bare Cu(111), surface Cu atom (bonded to 9 Cu, and to S of the adsorbate; 0.1 Å above the adsorbate-free surface's top heavy atom; one of 4 alike) beside reacted Me2S2 (split into 2 × CH3S (on Cu)), coverage 1.14 per nm² | r2SCAN on r2SCAN+rVV10 geometries (remark: other products may be lower) | Bader charge of Cu (ground state) 0.11 e | Bader charge of Cu (with the core hole, counting its charge) 0.61 e
additional copper atom in the amorphous TaN matrix, initial guess: largest voids, structure relaxed, mean across sites | r²SCAN (remark: a learned potential made the glass) | Bader charge of Cu (at the easiest hop's saddle) 0.18 e | Bader volume of Cu (at the easiest hop's saddle) 12.3 Å³ | magnetic moment of Cu (at the easiest hop's saddle) 0.0 μB | distance from Cu to its nearest atom (at the easiest hop's saddle) 2.01 Å
NbC in Fm-3m, Cu on C's site | r²SCAN | Bader charge of Cu -0.89 e | magnetic moment of Cu 0.0 μB | relaxation volume 8.0 Å³ | shortest Cu-Nb distance 2.43 Å
Mo2C in Pbcn, Cu migration by the vacancy mechanism, on Mo's site, paired with a vacancy of Mo, axes a < c < b | r²SCAN | Bader charge of Cu (in the lowest state) 0.38 e | magnetic moment of Cu (in the lowest state) 0.0 μB | relaxation volume (in the lowest state) -6.5 Å³ | shortest Cu-C distance (in the lowest state) 2.02 Å
ZnSe in F-43m, Cu on Zn's site at the intrinsic stacking fault on (111), charge -1 | r²SCAN | Bader charge of Cu (on the site nearest the fault plane) 0.42 e | distance from Cu to its nearest atom (on the site nearest the fault plane) 2.409 Å | Bader charge of Cu (far from the fault) 0.41 e | distance from Cu to its nearest atom (far from the fault) 2.409 Å
ZnO in P63mc, interstitial Cu at the I1 stacking fault on (0001), charge +1 | r²SCAN | Bader charge of Cu (on the lowest site in the fault) 0.59 e | distance from Cu to its nearest atom (on the lowest site in the fault) 1.799 Å | Bader charge of Cu (far from the fault) 0.58 e | distance from Cu to its nearest atom (far from the fault) 1.788 Å
an extra Cu atom in amorphous Al3O3N, charge +1, mean over cells | r²SCAN (remark: a learned potential made the glass) | Bader charge of Cu (at the start of migration) 0.55 e | net spin moment (at the start of migration) 0 μB | distance from Cu to its nearest atom (at the start of migration) 1.87 Å | strain energy of the glass (at the start of migration) 0.79 eV
an extra Cu atom in amorphous Ni50Zr50, relaxed from the largest voids, mean over sites | r²SCAN (remark: a learned potential made the glass) | Bader charge of Cu (at the easiest hop's saddle) -0.81 e | Bader volume of Cu (at the easiest hop's saddle) 16.3 Å³ | magnetic moment of Cu (at the easiest hop's saddle) 0.0 μB | distance from Cu to its nearest atom (at the easiest hop's saddle) 2.32 Å
Cu atom occupying an Ta site in amorphous Ta40W35Si25, averaged over the different sites | r²SCAN (remark: a learned potential made the glass) | Bader charge of Cu -0.29 e | Bader volume of Cu 12.9 Å³ | magnetic moment of Cu 0.0 μB | distance from Cu to its nearest atom 2.37 Å
isolated Cu atom on defective free-standing ML 1H-MoTe2 (one V_Te, upper Te sublayer), as adsorbed, bottom-side approach | r2SCAN+rVV10 | Bader charge of Cu 0.22 e | Hirshfeld moment of Cu 0.01 μB | net spin moment 1 μB | shortest Cu-Te distance 2.44 Å | shortest Cu-Mo distance 2.77 Å
Cu atom occupying an W site in amorphous WSi2, averaged over the different sites | r²SCAN (remark: a learned potential made the glass) | Bader charge of Cu -0.17 e | Bader volume of Cu 12.2 Å³ | magnetic moment of Cu 0.0 μB | distance from Cu to its nearest atom 2.35 Å
CdTe in F-43m, interstitial Cu at the coherent twin boundary on (111), a rotation twin, charge +1 | r²SCAN | Bader charge of Cu (on the lowest site in the fault) 0.22 e | distance from Cu to its nearest atom (on the lowest site in the fault) 2.605 Å | Bader charge of Cu (far from the fault) 0.23 e | distance from Cu to its nearest atom (far from the fault) 2.643 Å
single Cu atom adsorbed on a free-standing 1H-MoS2 monolayer containing one substitutional Re at one Mo site, at the relaxed adatom position | r2SCAN+rVV10 | Bader charge of Cu 0.51 e | Hirshfeld moment of Cu 0.17 μB | net spin moment 2 μB | shortest Cu-S distance 2.21 Å | shortest Cu-Mo distance 2.72 Å
an extra Cu atom in amorphous MgAl2O4, charge 0, mean over cells' lowest sites | r²SCAN (remark: a learned potential made the glass) | Bader charge of Cu 0.06 e | net spin moment 1 μB
additional copper atom in the amorphous GeO2 matrix, charge state +1, averaged over cells | r²SCAN (remark: a learned potential made the glass) | Bader charge of Cu (at the start of migration) 0.74 e | net spin moment (at the start of migration) 0 μB | distance from Cu to its nearest atom (at the start of migration) 1.88 Å | strain energy of the glass (at the start of migration) 0.50 eV
molybdenum monocarbide (MoC) in P-6m2, Cu hopping between interstitial positions | r²SCAN | Bader charge of Cu (in the lowest state) -0.08 e | magnetic moment of Cu (in the lowest state) 0.0 μB | relaxation volume (in the lowest state) 13.6 Å³ | shortest Cu-C distance (in the lowest state) 1.84 Å | shortest Cu-Mo distance (in the lowest state) 2.33 Å
additional copper atom in the amorphous SiO2 matrix, q = +1, ensemble mean over amorphous models, lowest-energy site in each | r²SCAN (remark: a learned potential made the glass) | Bader charge of Cu 0.74 e | net spin moment 0 μB
lone Cu atom on a substrate-free pristine 1H-TaS2 single layer, at the relaxed adatom position | rev-vdW-DF2 | Bader charge of Cu 0.52 e | Hirshfeld moment of Cu 0.00 μB | net spin moment 0 μB | shortest Cu-S distance 2.25 Å | shortest Cu-Ta distance 2.72 Å
one Cu adatom on freestanding monolayer h-BN with a single V_B, in-plane lattice expanded by 4% biaxially, at the relaxed adatom position | r2SCAN+rVV10 | Bader charge of Cu 1.05 e | Hirshfeld moment of Cu 0.84 μB | net spin moment 2 μB | shortest Cu-N distance 1.82 Å
W2C in P-31m, Cu migration by the vacancy mechanism, on W's site, paired with a vacancy of W | r²SCAN | Bader charge of Cu (in the lowest state) 0.42 e | magnetic moment of Cu (in the lowest state) 0.0 μB | relaxation volume (in the lowest state) -6.2 Å³ | shortest Cu-C distance (in the lowest state) 1.99 Å
an extra Cu atom in amorphous CaMgSi2O6, charge +1, mean over cells' lowest sites | r²SCAN (remark: a learned potential made the glass) | Bader charge of Cu 0.62 e | net spin moment 0 μB
tantalum diboride (TaB2) in P6/mmm, Cu hopping between interstitial positions | r²SCAN | Bader charge of Cu (at the transition state) -0.27 e | magnetic moment of Cu (at the transition state) 0.0 μB | relaxation volume (at the transition state) 19.5 Å³ | shortest Cu-B distance (at the transition state) 1.87 Å | shortest Cu-Ta distance (at the transition state) 2.17 Å
clean Ru(0001), Cu atom (in C5H7CuO2; bonded to O, and to 3 Ru of the surface) of the adsorbed product of the step Cu(acac)2 → Cu(acac)* + acac*, surface concentration Γ = 0.99 nm⁻² | r2SCAN on r2SCAN+rVV10 geometries (remark: the product may have lower forms) | Bader charge of Cu (ground state) 0.34 e | Bader charge of Cu (with the core hole, counting its charge) 0.71 e | adsorbate's gain of Bader electrons with the core hole (which overstates the charge transfer) 0.71
single Cu atom on suspended single-layer 1T-PtSe2 with one V_Se in the top face, as adsorbed, bottom-side approach | r2SCAN+rVV10 | Bader charge of Cu 0.46 e | Hirshfeld moment of Cu 0.07 μB | net spin moment 1 μB | shortest Cu-Se distance 2.27 Å | shortest Cu-Pt distance 2.50 Å